Formula	Symmetry	lab value	Functional	Formation energy per atom [eV/atom]
V2CoRu	Fm-3m	-	DFT (LDA)	-0.13
molybdenum mononitride (MoN)	Pm-3m	MoN (phase not stated): formation enthalpy -70 kJ/mol, or -0.363 eV/atom	DFT-PBE	-0.36